Within PBEsol on rescaled r²SCAN geometries, Cl at an interstitial site in tantalum hemicarbide (P-3m1) (competing low-energy geometry, Cl_C plus the kicked-out C in an off-lattice position, Cl coordination: 6 Ta + 1 C, d(Cl–nearest ideal C site) = 0.22 Å) (remark: not checked against measurements; the lowest interstitial has a host atom off its site, which may take a high barrier to reach) is found to have a ΔE vs. r2SCAN ground-state site (Cl coordinated by 6 Ta, off-site host C), excl. ZPE of 0.26 eV.